Calculated properties

According to r²SCAN, SnSi₂ in I4₁/amd, #141 (ε_biax = -1.5% in the (001) plane) has a strain along the (001) plane normal of 1.143 %. According to MACE-MPA-0 (machine-learned potential), Co₂C (dicobalt carbide) in Pnnm, #58 (uniaxial [100] strain of -2.4%) has a minimum optical phonon frequency ω_min at the Γ point (imaginary modes negative) of 94.29 cm-1. According to MACE-MPA-0 (machine-learned potential), Ti₆PdSb in Pm-3, #200 has an enthalpy of formation of -0.38 eV per atom. At the GGA-PBEsol level, CsLi2BiBr6 in R-3 (+1% biaxial strain in the (10-10) plane, other dimensions held) shows an E_strained − E_unstrained of 0.628 meV/atom and a mean biaxial stress (tension positive) of 0.274 GPa.